First-principles data

Task: estimate the rev-vdW-DF2 result for TiI4 on Si-terminated C54 TiSi2(111) with 8.8 preadsorbed Si atoms per nm² (1.36 nm² cell).
Answer: nearest-neighbour Ti_ads–Si_surf distance 2.79 Å and length of the longest Ti-I bond within the adsorbed species 2.63 Å